Calculated properties

gaseous GaBr3(thf), name: tribromo(tetrahydrofuran)gallium by G0W0@ωB97X-D3(BJ)//ωB97X-D3(BJ) (remark: not checked against measurements) -> ionization energy of occupied level 2, counted from the highest, degenerate levels grouped 10.4 eV, ionization energy of occupied level 3, counted from the highest, degenerate levels grouped 10.6 eV, ionization energy of occupied level 4, counted from the highest, degenerate levels grouped 10.8 eV, ionization energy of occupied level 5, counted from the highest, degenerate levels grouped 11.6 eV, ionization energy of occupied level 6, counted from the highest, degenerate levels grouped 11.9 eV, ionization energy of occupied level 7, counted from the highest, degenerate levels grouped 12.1 eV
gaseous MgMe(NH2), name: amido(methyl)magnesium by G0W0@ωB97X-D3(BJ)//ωB97X-D3(BJ) (remark: not checked against measurements) -> ionization energy of occupied level 2, counted from the highest, degenerate levels grouped 9.6 eV, ionization energy of occupied level 3, counted from the highest, degenerate levels grouped 12.5 eV, ionization energy of occupied level 4, counted from the highest, degenerate levels grouped 13.3 eV, ionization energy of occupied level 5, counted from the highest, degenerate levels grouped 15.2 eV, ionization energy of occupied level 6, counted from the highest, degenerate levels grouped 21.2 eV, ionization energy of occupied level 7, counted from the highest, degenerate levels grouped 25.0 eV
gaseous SnEtCl, name: chloro(ethyl)tin by G0W0@ωB97X-D3(BJ)//ωB97X-D3(BJ) (remark: not checked against measurements) -> ionization energy of occupied level 2, counted from the highest, degenerate levels grouped 11.2 eV, ionization energy of occupied level 3, counted from the highest, degenerate levels grouped 11.4 eV, ionization energy of occupied level 4, counted from the highest, degenerate levels grouped 12.8 eV, ionization energy of occupied level 5, counted from the highest, degenerate levels grouped 13.1 eV, ionization energy of occupied level 6, counted from the highest, degenerate levels grouped 14.2 eV, ionization energy of occupied level 7, counted from the highest, degenerate levels grouped 15.4 eV
gaseous ZnHBr, name: bromohydridozinc by G0W0@ωB97X-D3(BJ)//ωB97X-D3(BJ) (remark: not checked against measurements) -> ionization energy of occupied level 2, counted from the highest, degenerate levels grouped 11.6 eV, ionization energy of occupied level 3, counted from the highest, degenerate levels grouped 13.1 eV, ionization energy of occupied level 4, counted from the highest, degenerate levels grouped 18.2 eV, ionization energy of occupied level 5, counted from the highest, degenerate levels grouped 18.2 eV, ionization energy of occupied level 6, counted from the highest, degenerate levels grouped 23.8 eV